Calculated properties

Compound; System; Functional; Remark; Enthalpy change from the free reactants at 298 K [kJ mol⁻¹]
the reactant complex of the gas-phase reaction Ru(dmbd)(CO)2 + Si(NH2)(OSiH3)3 → RuH(NHSi(OSiH3)3)(dmbd)(CO)2; "singlet; second reactant: a molecular model of an amino group on oxide; surface modeled: silicon oxynitride; dmbd: 2,3-dimethylbutadiene"; r2SCAN-D4//ωB97X-D3(BJ); not checked against measurements; -99.6